Calculated properties

According to DFT (PBEsol), the Nb-V-Ru compound Nb₃V₂Ru₃ (Amm2, orthorhombic) has an atomic volume of 14.8 Å^3/atom.
According to MACE-MPA-0 (machine-learned potential), the (110) face of lanthanum ruthenium aluminum oxide LaRu₂AlO₆ (Pmn2₁, orthorhombic) (8.9 Å film) has a surface energy of 1.09 J m-2.
At the DFT (r2SCAN) level, the (100) surface of Rb2N3I (P4/mbm) (12.4 Å film) shows a conduction band minimum below the vacuum level of 0.94 eV.
According to optB86b-vdW, a neutral Se vacancy (site 6 of 7) in InGa7TeSe7 (P3m1) (48-atom cell, from the pure elements) (remark: doubtful: it includes the strain energy of another functional's geometry) has a defect formation energy of 3.03 eV.